C15 Co$_2$Nb [Fd-3m], substitutional magnesium impurity at the niobium site, 1/8 substitution
functional: TM
density of states within about 0.4 eV of the Fermi level: 1.411 states/eV per atom
spin polarisation near the Fermi level: -14.16 %
net spin moment of the cell: 18.06 μB
largest spin moment on one atom: 1.166 μB